Simulation summary

ordered In₀.₅Ga₀.₅S₀.₇₅Se₀.₂₅ (P3m1, trigonal) | PBE+D3(BJ) | lattice constant a: 3.760 Å | lattice constant c: 16.03 Å